Computed values

GGA-PBEsol predicts that substitutional zinc on the cadmium site in trigonal Na₂CdSTe (space group P3m1, no. 156) (1 in 9) has a calculated largest spacing between adjacent energy levels near the Fermi level of 1.336 eV and a calculated energy gap between occupied and unoccupied states of 1.336 eV.
Experimentally, HfS3 (P21/m) has an optical gap of 1.95 eV (ZrSe3 type, diffuse reflectance spectroscopy). r²SCAN predicts that monoclinic HfS₃ (space group P2₁/m, no. 11) has a calculated largest spacing between adjacent energy levels near the Fermi level of 1.455 eV and a calculated energy gap between occupied and unoccupied states of 1.455 eV.
HSE gives tetragonal CsCdCl₂Br (space group P4/mmm, no. 123) a calculated largest spacing between adjacent energy levels near the Fermi level of 2.614 eV and a calculated energy gap between occupied and unoccupied states of 2.614 eV.
GGA-PBEsol predicts that S substituting for Br (4-fold site) in TlSnBr3 (space group Cmcm) (1 in 18) has a calculated largest spacing between adjacent energy levels near the Fermi level of 0.909 eV and a calculated energy gap between occupied and unoccupied states of 0.000 eV.
As measured, undoped ZnSnO3 (R3c) has a band gap of 3.4 eV. GGA-PBEsol gives substitutional hydrogen on the oxygen site in LiNbO3-type ZnSnO₃ (space group R3c, no. 161) (1 in 24) a calculated largest spacing between adjacent energy levels near the Fermi level of 1.554 eV and a calculated energy gap between occupied and unoccupied states of 0.000 eV.
B3PW91 gives monoclinic Pb₃Sn₂S₃Se₂ (space group Cm, no. 8) (remark: doubtful) a calculated largest spacing between adjacent energy levels near the Fermi level of 0.785 eV and a calculated energy gap between occupied and unoccupied states of 0.785 eV.
Experimentally, CuInSe2 (I-42d) has a band gap of 1.04 eV (chalcopyrite). HSE predicts that chalcopyrite CuInSe₂ (space group I4̄2d, no. 122) has a calculated largest spacing between adjacent energy levels near the Fermi level of 0.828 eV and a calculated energy gap between occupied and unoccupied states of 0.828 eV.
As measured, undoped MgSiO3 (enstatite, Pbca) has a band gap of 8.8 eV (300 K, normal-incidence specular reflectance). SOGGA predicts that substitutional boron on the silicon site in HP-clinoenstatite MgSiO₃ (1 in 8) has a calculated largest spacing between adjacent energy levels near the Fermi level of 4.382 eV and a calculated energy gap between occupied and unoccupied states of 0.378 eV.
GGA-PBEsol gives a neutral barium vacancy (10-fold site) in tetragonal Ba₃InS₄Cl (space group I4/mcm, no. 140) (36-atom cell) (remark: doubtful: the moment doesn't fit the electron count, so bands are partly filled on this k-mesh) a calculated largest spacing between adjacent energy levels near the Fermi level of 2.807 eV and a calculated energy gap between occupied and unoccupied states of 0.000 eV.
HSE06+D3(BJ) predicts that monoclinic GeS₂O₈ (space group C2/m, no. 12) has a calculated largest spacing between adjacent energy levels near the Fermi level of 5.853 eV and a calculated energy gap between occupied and unoccupied states of 5.853 eV.
HSE predicts that In5GaP4Sb2 (space group Cm) has a calculated largest spacing between adjacent energy levels near the Fermi level of 0.262 eV and a calculated energy gap between occupied and unoccupied states of 0.262 eV.
HSE gives substitutional lithium on the vanadium site in tetragonal zircon BiVO₄ (1 in 6) a calculated largest spacing between adjacent energy levels near the Fermi level of 1.996 eV and a calculated energy gap between occupied and unoccupied states of 1.996 eV.